Calculated properties

We ran GGA-PBE on a sheet of Ga6TeSe5 and found that its E_mix (reference: GaTe and GaSe sheets of the same type) is 5.663 meV/atom. When a sheet of Ga3Te2Se is calculated with HSE06+D3(BJ) (remark: doubtful: it includes the strain energy of another functional's geometry), the E_mix (reference: GaTe and GaSe sheets of the same type) is 10.49 meV/atom.